DFT results

* zinc-blende AlP (F-43m), interstitial F, charge -1, no free-carrier scattering, 1e20 defects/cm³: HSE06 (partly with r2SCAN force constants) + T-matrix and Boltzmann transport (remark: the same calculation in r2SCAN missed its lab check on dopants that give free carriers; the defect's scattering is probably a little low; rough, as an atom is too loosely held to be harmonic) phonon thermal conductivity at 300 K including only the defect's force-constant perturbation and not its mass 45.6 W/(m K)
* ZnInGaO4 (No. 160), Pt-for-In substitution (Pt(In)), ordered model, q = +1, n_def = 1×10²⁰ cm⁻³, without phonon-carrier scattering: r2SCAN + T-matrix and Boltzmann transport (remark: this method missed its lab check on dopants that give free carriers; the defect's scattering is probably a little low; the real, disordered material conducts heat much less well) κL ∥ c at 300 K 16.1 W/(m K)
* 4H-SiC (No. 186), interstitial Pt (Pt(i)), polytype 4H, charge state 0, defect conc. 1E20/cm³, directional avg.: HSE06 (partly with r2SCAN force constants) + T-matrix and Boltzmann transport (remark: the same calculation in r2SCAN missed its lab check; from a small supercell, whose images affect the defect strongly) phonon thermal conductivity at 300 K including only the defect's force-constant perturbation and not its mass 164 W/(m K)
* monoclinic HfO2 (P21/c), B on Hf's site, charge +3, B relaxed off the site, like an interstitial beside a vacancy, no free-carrier scattering, averaged over directions: HSE06 (partly with r2SCAN force constants) + T-matrix and Boltzmann transport (remark: the same calculation in r2SCAN missed its lab check on dopants that give free carriers; the defect's scattering is probably a little low; the host's anharmonic force constants fit less well than usual) 300 K lattice thermal conductivity at a defect density of 1E17 cm-3 13.0 W/(m K), 300 K lattice thermal conductivity at a defect density of 1E18 cm-3 13.0 W/(m K), κph (T = 300 K, n_def = 1 × 10¹⁹ cm⁻³) 12.4 W/(m K), lattice thermal conductivity at 300 K for a defect concentration of 1 × 10²⁰ cm⁻³ 9.01 W/(m K), lattice part of the thermal conductivity at 300 K with 1 × 10²¹ defects per cm³ 4.05 W/(m K)